Computed values

When a 2D sheet of Ga1 In2 S3 Se1 (P3m1) (2L) is calculated with r2SCAN+rVV10, the density of states within about 0.2 eV of the Fermi level is 0.422 states/eV per atom.
We ran PW91 on a tetragonal WSi2(110) slab (I4/mmm) (13.7 Å thick layer) and found that its surface energy is 2.21 J/m2.
We ran GGA-PBE on a Cu1 Ni2 Sn1(100) slab (Ama2) (8.6 Å thick layer) and found that its mean distance to the nearest neighbour is 2.558 Å, its distance between the film's outermost nuclei is 6.879 Å and its shortest distance between two atoms is 2.508 Å.
When In1 O7 Sc1 Si2 (C2) is calculated with GGA-PBE, the theoretical widest gap near the Fermi level is 3.710 eV and the theoretical gap between filled and empty levels is 3.710 eV.
We ran MACE-MPA-0 (machine-learned potential) on a neutral Ga vacancy defect in ordered GaSb0.25As0.75 (P-43m) (32-atom cell, chemical potentials of the pure elements) and found that its defect formation energy is 1.55 eV.
When Sn substituting for In (next to 4 P) in In2Ga2P3Bi (Cm) (25% Sn) is calculated with r²SCAN, the density of states within about 0.4 eV of the Fermi level is 0.182 states/eV per atom.
We ran GGA-PBEsol on a neutral N vacancy in Ti2CN (R-3m) (28-atom cell) and found that its density of states within about 0.4 eV of the Fermi level is 0.292 states/eV per atom.
When a 2D sheet of ordered SnSe0.25S0.75 (Pm) (number of layers: 1) is calculated with rev-vdW-DF2, the mean distance to the nearest neighbour is 2.648 Å, the height between the outermost atoms is 8.498 Å, the lattice constant a is 4.088 Å and the lattice constant b is 4.331 Å.